Calculated properties

| compound | space group | system | method | remark | H binding energy (one added atom) [eV] | V(host + one H atom) − V(host) [Å^3] | change in total magnetization of the cell upon insertion of one H atom [Bohr magnetons] |
|---|---|---|---|---|---|---|---|
| CaYPd6 | P4/mmm | interstitial H | DFT-r2SCAN | - | 0.54 | 2.3 | 0.00 |
| LuRhPd2 | P4/mmm | interstitial H | DFT-r2SCAN | - | 0.51 | 2.1 | 0.00 |
| Hf2CoGa8 | P4/mmm | H interstitial (H_i) | BEEF-vdW | - | -0.89 | 3.3 | 0.00 |
| BaSrAl6 | Amm2 | H interstitial (H_i) | BEEF-vdW | - | 0.35 | -0.8 | 0.00 |
| CaLaPd6 | P4/mmm | H interstitial (H_i) | DFT-r2SCAN | - | 0.50 | 3.0 | 0.00 |
| Ta3BeB5 | P-62m | H interstitial (H_i) | DFT-r2SCAN | - | -1.74 | 2.4 | 0.00 |
| Sc2Co3Si5 | C2/c | H interstitial (H_i) | DFT-r2SCAN | - | -0.42 | 2.3 | 0.05 |
| ScNi3 | P6_3/mmc | H interstitial (H_i) | DFT-r2SCAN | - | 0.01 | 3.0 | -0.65 |
| AcIr3B2 | P6/mmm | interstitial H | DFT-r2SCAN | - | -0.59 | 4.1 | 0.00 |
| ReOs3B4 | P-6m2 | H interstitial (H_i) | DFT-r2SCAN | - | -1.26 | 2.7 | 0.00 |
| LuCuGa3 | I-4m2 | interstitial H | DFT-r2SCAN | - | -0.53 | 5.7 | 0.00 |
| LuRh2B2C | I4/mmm | H interstitial (H_i) | DFT-r2SCAN | - | -0.45 | 2.3 | 0.00 |
| Sr3Y2Pd5 | P4/mmm | H interstitial (H_i) | DFT-r2SCAN | - | 0.59 | 1.4 | 0.00 |
| SrV2Al20 | Fd-3m | interstitial H | DFT-r2SCAN | - | -0.40 | 3.4 | 0.00 |
| ZrGe2 | Cmcm | interstitial H | BEEF-vdW | - | -1.17 | 5.0 | 0.00 |
| ScNi | Pm-3m | H interstitial (H_i) | DFT-r2SCAN | - | 0.55 | 2.1 | 0.00 |
| Pd3Tl | I4/mmm | H interstitial (H_i) | DFT-r2SCAN | - | 0.57 | 2.3 | 0.00 |
| Pr2Ni2Sn | Immm | H interstitial (H_i) | DFT-r2SCAN | 4f moments left out | 0.51 | 4.4 | 0.00 |
| AcNiGe3 | I4mm | H interstitial (H_i) | DFT (LDA) | - | -0.48 | 4.0 | 0.00 |
| ZrPd5Ga2 | I4/mmm | H interstitial (H_i) | DFT-r2SCAN | - | -0.36 | 3.3 | 0.00 |
| UAl4 | I4/mmm | interstitial H | DFT-r2SCAN | - | -0.18 | 1.9 | 0.12 |
| LuYCu4 | Imm2 | H interstitial (H_i) | DFT-r2SCAN | - | 0.13 | 1.3 | 0.00 |
| Pd9B | Cm | H interstitial (H_i) | DFT-r2SCAN | - | 0.28 | 2.8 | -0.62 |
| WReB4 | P-6m2 | H interstitial (H_i) | DFT-r2SCAN | - | -0.54 | 2.3 | 0.00 |